| compound | space group | method | result |
|---|---|---|---|
| monoclinic Cl7 In4 Y1 | C2/m, #12 | r²SCAN+rVV10 | dNN(Y–Cl) 2.61 Å; dNN(In–Cl) 2.75 Å |
| monoclinic B1 Ca2 Rh1 | C2/m, #12 | r²SCAN+rVV10 | nearest-neighbour spacing d(B–B) 1.71 Å; dNN(Rh–B) 2.06 Å; dNN(Ca–B) 2.85 Å; dNN(Ca–Rh) 2.88 Å |
| hexagonal Nb1 Se2 | P6_3/mmc, #194 | r²SCAN+rVV10 | dNN(Nb–Se) 2.60 Å |
| monoclinic Pa1 S4 Sb1 | C2/m, #12 | r²SCAN+rVV10 | dNN(Pa–S) 2.60 Å; dNN(Sb–S) 2.73 Å |
| C21H14NOP | P21 | r²SCAN+rVV10 | dNN(C–H) 1.08 Å; dNN(C–N) 1.16 Å; nearest-neighbour spacing d(C–C) 1.35 Å; dNN(P–O) 1.49 Å |
| orthorhombic Cl1 Mn1 S2 Sb1 | Pnma, #62 | r²SCAN+rVV10 | dNN(Sb–S) 2.48 Å; dNN(Mn–Cl) 2.49 Å; dNN(Mn–S) 2.51 Å |
| monoclinic Ni5 O8 | C2/m, #12 | r²SCAN+U | dNN(Ni–O) 1.83 Å |
| Ba4PdCu | P2/m | r²SCAN+rVV10 | dNN(Ba–Pd) 3.13 Å; dNN(Ba–Cu) 3.20 Å |
| imiterite (Ag2HgS2) | P21/c | r2SCAN meta-GGA | dNN(Hg–S) 2.39 Å; dNN(Ag–S) 2.50 Å |
| orthorhombic Ca1 O3 Ru1 | Pnma, #62 | r2SCAN meta-GGA | dNN(Ru–O) 1.99 Å; dNN(Ca–O) 2.29 Å |
| Na2ZrCl6 | R-3 | r²SCAN+rVV10 | dNN(Zr–Cl) 2.48 Å; dNN(Na–Cl) 2.77 Å |
| C6H16Ag2Cl4N2 | P21/c | r²SCAN+rVV10 | dNN(N–H) 1.04 Å; dNN(C–H) 1.09 Å; dNN(H–Cl) 2.18 Å; dNN(Ag–Cl) 2.55 Å |
| tetragonal Eu1 P2 Pd2 | I4/mmm, #139 | r2SCAN meta-GGA | nearest-neighbour spacing d(P–P) 2.21 Å; dNN(Pd–P) 2.49 Å; dNN(Eu–P) 3.15 Å |
| Sr2FeIr | R3m | r²SCAN+rVV10 | dNN(Fe–Ir) 2.42 Å; dNN(Sr–Fe) 3.20 Å; dNN(Sr–Ir) 3.20 Å |
| Zr2AlC MAX phase | P63/mmc | r2SCAN meta-GGA | dNN(Zr–C) 2.30 Å; dNN(Zr–Al) 3.06 Å |
| monoclinic Br4 O3 U2 | C2/m, #12 | r²SCAN+rVV10 | dNN(U–O) 2.05 Å; dNN(U–Br) 2.66 Å |